First-principles data

| formula | case | method | remark | ETS − EIS, with the adsorbed state as initial state (IS) [eV] | energy of the transition state with respect to the separated reactants [eV] | reaction energy from the separated reactants to the separated products [eV] |
|---|---|---|---|---|---|---|
| TiN(111), with a full layer of O in the places of the next N, and H on one O in three, carrying the product of O-H* + Mo(NMe2)4 → O-Mo(NMe2)3* + HNMe2 | reaction Mo(NMe2)3* + H2 → MoH(NMe2)2* + HNMe2, 0.93 nm² surface unit cell | RPBE//r2SCAN+rVV10 | not checked against measurements; the precursor's own reaction is doubtful | 1.61 | 1.65 | -0.25 |